{"compound": "Sc4Si3GeO14", "space_group": "Pm", "method": "DD-r2SCANH", "calculated bandgap energy [eV]": 7.87}
{"compound": "CsInS2", "space_group": "No. 140", "method": "AM05", "m_e* [m_0]": 0.31}
{"compound": "Mg2Al2S2Se3", "space_group": "No. 164", "method": "HSEsol", "calculated lowest direct band-gap energy E_dir [eV]": 2.375}
{"compound": "CaAlF6", "space_group": "No. 225", "method": "vdW-DF3-opt1", "atomic volume [Å^3/atom]": 16.4}
{"compound": "Ti4WCo3", "space_group": "No. 123", "method": "GGA-PBEsol", "remark": "without LO-TO splitting", "highest Γ-point phonon frequency [1/cm]": 334}
{"compound": "Rh2Zr3Cd", "space_group": "No. 69", "method": "HSE", "density of states N(E) averaged over approximately E_F ± 0.2 eV [states/eV per atom]": 0.681, "G_Hill [GPa]": 37.39, "E_VRH [GPa]": 101.8, "VRH Poisson's ratio": 0.362, "longitudinal sound velocity v_l (polycrystalline) [km s⁻¹]": 4.736, "transverse sound velocity v_t of the polycrystalline aggregate [km s⁻¹]": 2.203}
{"compound": "Li2AcAlSe3S", "space_group": "No. 8", "method": "GGA-PBEsol", "m_e* [m_0]": 0.60}
{"compound": "WPd3", "space_group": "I4/mmm", "method": "GGA-PBEsol", "density of states N(E) averaged over approximately E_F ± 0.2 eV [states/eV per atom]": 0.653, "average band velocity magnitude at E_F [10⁵ m/s]": 3.901, "direction-averaged ω_p [eV]": 4.638, "basal-plane Drude plasma energy ħω_p [eV]": 5.292, "c-axis Drude plasma frequency [eV]": 2.920, "ρ_0λ averaged over transport directions [10⁻¹⁶ Ω m²]": 10.18}
{"compound": "BaIn2TeSe3", "space_group": "C2", "system": "-3% biaxial strain in the (100) plane, other dimensions held", "method": "r²SCAN", "calculated bandgap energy [eV]": 1.96}
{"compound": "Ti4C3N", "space_group": "P4/mmm", "method": "GGA-PBEsol", "remark": "doubtful: two programs disagree under PBEsol", "bulk elastic modulus [GPa]": 277}
{"compound": "ZnHgTi2O6", "space_group": "No. 146", "system": "uniaxial [0001] strain of +2.4%", "method": "HSEsol", "calculated bandgap energy [eV]": 3.77}
{"compound": "Sr2Y", "space_group": "No. 139", "system": "using the Sr2Ca cell parameters", "method": "LDA", "average band velocity magnitude at E_F [10⁵ m/s]": 1.427}